At the HSEsol level, the Li–Lu complex (Li(i)–Lu(Hf)) in m-HfO2 (global-minimum configuration found for each charge state) (remark: the supercell may bias an open shell's anisotropy; not checked against measurements) shows a slope of defect formation energy vs. (001) biaxial tensile strain, charge state +1, Fermi level at VBM of -147 meV/% and a dE^f/dε under [100] uniaxial tension, charge state +1, E_F = E_V of -58 meV/%. According to r2SCAN, Ca on Al's site next to interstitial Cu in α-Al2O3 (R-3c) (in its lowest form at each charge) (remark: the supercell may bias an open shell's anisotropy; not checked against measurements) has a slope of defect formation energy vs. (001) biaxial tensile strain, charge state +1, Fermi level at VBM of -426 meV/%, a dE_f/dε for uniaxial stress ∥ [100] (ε > 0 in tension, q = +1, E_F = E_VBM, min. over orientations) of -158 meV/% and a maximum strain derivative of the defect formation energy over orientations, uniaxial tension along [100], charge state +1, Fermi level at the VBM of -137 meV/%. At the r2SCAN level, Rh on Sn's site in rutile SnO2 (P42/mnm) (in its lowest form at each charge) (remark: the supercell may bias an open shell's anisotropy; not checked against measurements) shows a dE_f/dε for biaxial strain in the (001) plane, tension positive, q = 0 of 85 meV/% and a ∂E_form/∂ε for [100] uniaxial loading with free lateral relaxation, tensile strain positive, charge 0 of 17 meV/%. At the r2SCAN level, Ga on Zr's site next to a vacancy of O in monoclinic ZrO2 (P21/c) (in its lowest form at each charge) (remark: the supercell may bias an open shell's anisotropy; not checked against measurements) shows a slope of defect formation energy vs. (001) biaxial tensile strain, charge state +2, Fermi level at VBM of 93 meV/% and a dE^f/dε under [100] uniaxial tension, charge state +2, E_F = E_V of 50 meV/%.